crystal, system, functional, remark, result
"aqueous conversion of [Bi(H2O2)(OH)(H2O)4]²⁺ (distorted pentagonal pyramidal, singlet, ligand bound by 1 OH, protonated at O and coordinated O) to [Bi(HO2)(H2O)7]²⁺ (dodecahedral, singlet, ligand bound by 1 O, protonated at O)", "balanced by liquid water; ligand, in any protonation state: peroxide", PBE0-D3(BJ)/SMD//B3LYP-D4 with no outer waters, not checked against measurements, standard Gibbs energy change at 25 °C 7.5 kJ mol⁻¹
*CH₃CH₂OH → *CH₃CHOH + *H over Mo(110), -, harmonic transition-state theory on optB88-vdW//rev-vdW-DF2, the same calculation in rev-vdW-DF2 missed its lab check on barriers, "log10 of the forward rate coefficient in s⁻¹ at 200 °C 6.3; log10 of the forward rate coefficient in s⁻¹ at 300 °C 7.4; log10 of the forward rate coefficient in s⁻¹ at 400 °C 8.2; log10 of the reverse rate constant in s⁻¹ at 300 °C, per site at unit coverages 3.3; common logarithm of the reaction probability per molecule striking the surface from the gas at 300 °C -1.3"
clean monoclinic WO₃(001), "ordered monolayer of the thiol C12H26S (R-SH → RS* + H*, R = dodecyl, H* on a surface anion)", optB88-vdW on rev-vdW-DF2 geometries, "this kind of calculation missed its lab check; at one density or more, protons moved, so the layer isn't quite the equation's product", "optimal packing density in terms of energy per molecule, comparing 1.84 and 3.69 3.69 molecules/nm²"
α-cristobalite SiO2(101) with 4.9 Si-CH3 per nm², "N atom (in N2O; bonded to N, and to C of the surface) of reacted N2O (turned into CH3N2O (with CH3 from the slab, on Si)), coverage 0.61 per nm²", HSE06 ΔSCF on r²SCAN+rVV10 geometries, "not checked against measurements; other products may be lower; less sure, as electrons probably drifted into a level that the hole pulls down", N 1s CLS vs. N-bonded N in gas-phase N₂O -2.86 eV
an isolated pair of neutral O and Hg atoms, "lowest electronic state found, relative to the separate atoms", scalar-relativistic r²SCAN, not checked against measurements, V(r = 0.5 Å) 989.1 eV; V(r = 0.6 Å) 544.5 eV; V(r = 0.7 Å) 311.4 eV; V(r = 0.8 Å) 184.6 eV; V(r = 0.9 Å) 111.8 eV; V(r = 1 Å) 67.95 eV
"H-terminated Si(111) surface, one H atop each top Si atom, after Br substitution of 7.8 H nm⁻²", "reaction H(surface) + 1/2 Br2(g) → Br(surface) + 1/2 H2(g), 1.15 nm² slab cell", RPBE//r²SCAN+rVV10, r2SCAN+rVV10 missed its lab check on metals, mean ΔE_rxn from zero up to this coverage -0.95 eV
"shorted ZrO₂-based FeCAP (Pca21 phase, (111) orientation) with NiSi₂(111) electrodes terminated by silicon", "ferroelectric: 6 cation layers, single domain, electrodes: fluorite-type NiSi₂ strained to the ferroelectric, interfaces: abrupt, polarization reference: cubic fluorite", RPBE on r²SCAN+rVV10 geometries, the same calculation in HSE06 missed its lab check; the electrode is strained by up to 5.6%, electron injection barrier at the electrode from which the polarization points away 0.72 eV; n-type Schottky barrier with polarisation pointing towards the interface 1.09 eV; hole Schottky barrier height with polarization pointing away from the interface 3.22 eV; hole Schottky barrier height with polarization pointing toward the interface 2.86 eV
the coincidence interface of Mo(110) with bcc Ta(110), "matched at 9:8 surface cells, rotated by 19.5°, Ta strained by 1.1% and 1.1%", RPBE, the same calculation in r2SCAN missed its lab check; an idealized interface; a lower structure may exist; an atom of the conductor has entered the other material, "work of adhesion (W_adh) 4.30 J/m^2; work of separation along the original interface plane, each face keeping its interfacial atoms 4.54 J/m^2"
F solute at the CSL-matched Ir(111)‖Ti(0001) interface, "one impurity atom per 1.02 nm² at the lowest-energy interstitial site, commensurate at 16:13 surface unit cells, relative rotation 13.9°, Ti slab under 2.7% and 2.7% strain", r²SCAN, "not checked against measurements; an idealized interface, with no sites tried inside the Ti; the interface's composition is only metastable; a lower structure may exist; a lower, rearranged form isn't counted", impurity segregation energy with respect to the substitutional position in bulk Ir (negative = attractive) -5.63 eV
the reaction Ru(Me-amd)2* → Ru(CH3NC(CH2)NCH3)(Me-amd)* + H* on Ru(10-11), "Me-amd: N,N'-dimethylacetamidinate", rev-vdW-DF2, this method missed its lab check, Ea from the adsorbed reactant 0.23 eV
wurtzite ZnO with 4.17% Cd on the cation sublattice, "σ = 0, single SQS configuration, Zn₄₆Cd₂O₄₈", r²SCAN, the same calculation in r2SCAN+rVV10 missed its lab check, electronic dielectric constant in the basal plane 4.43; ε∞ parallel to c 4.49
"vacancy-compensated Be-doped wurtzite AlN (Be on 12.5% of cation sites, vacancies on 4.17% of N sites)", "σ = 0, single SQS configuration, Al₄₂Be₆N₄₆", HSE, -, "ε11^S (static, ⊥ c) 7.63; static dielectric constant along c at fixed strain 9.19"
isolated P⁰–Y⁰ atom pair, "lowest potential curve found, separated-atom asymptote set to zero", scalar-relativistic PBE0, not checked against measurements, V(r = 0.2 Å) 10785.1 eV; V(r = 0.25 Å) 6614.9 eV; V(r = 0.3 Å) 4310.7 eV; V(r = 0.35 Å) 2971.2 eV; V(r = 0.4 Å) 2143.9 eV; V(r = 0.45 Å) 1576.3 eV
low-density a-InGaZnO₄ (ρ = 5.24 g/cm³), "O atom (bonded to 3 In and 1 Ga; 3.57 Å from the defect) at interstitial H (charge -1; as a hydroxyl; nearest metals Ga at 2.5 Å, In at 2.6 Å, In at 2.8 Å, In at 2.8 Å and In at 3.1 Å)", r²SCAN, "not checked against measurements; a learned potential made the glass; metals trap two of the electrons, and in HSE06 such forms are almost never as stable as charge +1; without the cell's charged background, about 0.2 eV higher per unit of positive charge; with the core hole its sign may differ", "O 1s binding energy shift without final-state effects, relative to the O average in the defect-free film 0.18 eV; defect-induced initial-state shift in the O 1s binding energy of the same atom 0.17 eV"
body-centered cubic Nb, point defect V(Nb), GGA-PBEsol, this method makes the host too soft in shear; this method missed its lab check, "strain derivative of the formation energy under tensile biaxial strain in the (110) plane 44 meV/%; dE_f/dε (uniaxial stress ∥ [100], tensile ε > 0) 27 meV/%"
free-standing rutile (P42/mnm) SnO₂(110) slab with 4 cation layers, "2 by 1 cell, each surface having taken up 2 HCl for every 43 Å²", r²SCAN+rVV10, not checked against measurements, "out-of-plane distance between metal-ion layers 1 and 2, numbered from each free surface and averaged over the two 3.353 Å; out-of-plane distance between metal-ion layers 2 and 3, numbered from each free surface and averaged over the two 3.358 Å"
"TS1 (aqueous Ga–As cleavage by OH⁻, Ga(OH)₂(H₂O)-AsH₂ cluster model of GaAs)", "2 further explicit waters, etchant at 1 mol/L, hydrolysis; at this point: Ga-O forms and Ga-As breaks", ωB97M-V/SMD//B3LYP-D4, -, Wiberg bond order (WBO) of the gallium–arsenic bond to the leaving group 0.24; net atomic charge of the gallium centre from intrinsic atomic orbitals 1.27 e; leaving As atom charge (IAO) -0.62 e; Wiberg bond order (WBO) of the forming gallium–oxygen bond 0.39
gas-phase reaction H2O + cyclo[CH2SiH2CH2SiH2] → CH3SiH2CH2SiH2OH, second reactant: a molecular model of a carbosilane ring of two Si; surface modeled: a low-k organosilicate, r²SCAN-D4//ωB97X-D3(BJ), not checked against measurements, 298 K activation enthalpy for the singlet channel measured from the separated-reactant asymptote 115.5 kJ mol⁻¹
"monoclinic (P21/c) ZrO2 with Y on 6.25% of the cation sites, Gd on 6.25% of the cation sites and compensating vacancies on 3.12% of the O sites", "stress-free, one quasi-random Zr28Y2Gd2O62 cell", r²SCAN+rVV10, not checked against measurements, smallest pseudocubic lattice constant 5.180 Å; intermediate pseudocubic lattice parameter 5.243 Å; longest edge of the pseudocubic cell 5.332 Å
gas-phase reaction [InCl2(OAc)]2 → 2 InCl2(OAc), -, ωB97M(2)//PBE0-D3(BJ), not checked against measurements, heat of dissociation at 298 K 103.3 kJ mol⁻¹
4H-SiC, "point defect Feᵢ, total magnetization (μB): 2 for q = +2, 3 for q = +1, metastable minimum for q = +2", r²SCAN, "a lower electronic state was found; such barriers missed their lab check, and real ones can be far lower", "classical h⁺ capture barrier (CCD curve crossing, q_initial = +1) 0.05 eV; nonradiative hole capture barrier in the Marcus approximation, charge state +1 before capture 0.05 eV"
isolated Ar⁰–Bi⁰ atom pair, "lowest potential curve found, separated-atom asymptote set to zero", scalar-relativistic MP2, "not checked against measurements; lacks spin-orbit coupling, which matters here", V(r = 1.6 Å) 21.81 eV; V(r = 1.8 Å) 10.97 eV; V(r = 2 Å) 5.830 eV; V(r = 2.2 Å) 3.418 eV; V(r = 2.4 Å) 2.320 eV; V(r = 2.6 Å) 1.292 eV
gaseous CF3CH2CF3, "name: 1,1,1,3,3,3-hexafluoropropane", ωB97M-V//ωB97X-D3(BJ), -, cation relaxation energy (E_relaxed − E_neutral geometry) -1.11 eV
the gas-phase abstraction Pt(MeCp)(CH3)3 + NH2 → Pt(MeCp)(CH2)(CH3)2 + NH3, -, ωB97X-D3(BJ), -, Hirshfeld partial charge on the Pt atom of the first product 0.49 e; interatomic distance R(N-H) of the newly created bond in the second product 1.01 Å; Mayer's bond order for the new nitrogen-hydrogen bond in the second-listed product 1.00; partial atomic charge of nitrogen in the second product (Hirshfeld method) -0.33 e